Calculated properties

Compound  Symmetry  Case  Method  Remark  Result
TlSnCl3  P-1  -  GW (G0W0@r2SCAN)  -  calculated widest gap near the Fermi level 4.036 eV; calculated gap between filled and empty levels 4.036 eV
V4FeGe3  C2/c  Os substituting for Fe, 1 in 4  r²SCAN  doubtful: the cells may be in different spin or electronic states, so their differences needn't come from the stated change  spin polarisation near the Fermi level 0.03 %; net spin moment of the cell 8.945 μB
trigonal Au2Ga2Ni  P3m1  -  PBEsol+DMFT  -  largest lasting moment of a d shell in the paramagnet 0.057 μB; largest instantaneous moment of a d shell 0.975 μB; mass enhancement of the quasiparticles 1.163
monoclinic Se3Ta2  P21/m  (010)-oriented surface, 6.7 Å thick film  r²SCAN  -  mean distance to the nearest neighbour 2.482 Å; distance between the film's outermost nuclei 6.101 Å; shortest distance between two atoms 2.405 Å